Simulation summary

Calculations on Ag1 Bi1 Cs2 Sb2 in P-4m2 with RPBE yield a density of electronic states g(E) within roughly 0.2 eV on either side of the Fermi level of 0.248 states/eV per atom.

Calculations on Sb2Se2Te in R-3m with r2SCAN+rVV10 yield a calculated minimum direct energy gap of 0.350 eV.

Calculations on Hf1 Si4 Zr3 in Pm (sheared by +1.2% between the [100] and [010] axes) with vdW-DF-cx yield a density of electronic states g(E) within roughly 0.2 eV on either side of the Fermi level of 0.254 states/eV per atom, a total energy per atom referenced to zero strain of 0.636 meV/atom and a shear stress of 0.976 GPa.

Calculations on Ba2 Bi1 Nb1 O6 in P4/mmm (at p = 4 GPa) with DFT (PBEsol) yield a volumetric change of -2.862 %.

Calculations on C1 Cd1 Se1 Zr1 in P3m1 (under uniaxial strain of +2% in the [0001] direction, other dimensions fixed) with DFT (PBE) yield an average nearest-neighbor distance ⟨d_NN⟩ of 2.232 Å, a shortest Cd nearest-neighbour distance of 2.347 Å and a maximum distance from Cd to its first-shell neighbors of 2.347 Å.

Calculations on H7 Na5 O18 Se4 in P-1 with DFT (r2SCAN) yield a calculated minimum direct energy gap of 4.245 eV.

With DFT (PBE), we obtain for Pd2Si (palladium silicide) in Fm-3m a heat of formation of -0.62 eV per atom. Experiment gives Pd2Si (P-62m) a formation enthalpy of -240 kJ/mol (298 K).

Calculations on Hf1 O6 Pb1 Sr1 Ti1 in I-4 (+2% biaxial (100) strain at constant perpendicular cell length) with DFT (PBEsol) yield an average nearest-neighbor distance ⟨d_NN⟩ of 2.081 Å, a shortest O nearest-neighbour distance of 1.905 Å and a maximum distance from O to its first-shell neighbors of 2.198 Å.

Calculations on a two-dimensional (2D) nanosheet of Nb1 S1 Se1 (under an in-plane biaxial strain of +1.5%) with DFT (PBEsol) yield a density of electronic states g(E) within roughly 0.2 eV on either side of the Fermi level of 0.921 states/eV per atom, a total energy per atom referenced to zero strain of 5.702 meV/atom and an average in-plane stress (tensile positive) of 1.947 N/m.

Calculations on Ga1 In2 N7 Sc4 in Imm2 with DFT (PBE) yield an electron effective mass of 0.36 m_e.

With WC, we obtain for Si2 Ta1 Zr1 in Pmc21 a density of electronic states g(E) within roughly 0.2 eV on either side of the Fermi level of 0.422 states/eV per atom.

With DFT (PBEsol), we obtain for B1 Cl1 Hf1 N2 in I-4m2 a bulk modulus B of 152 GPa.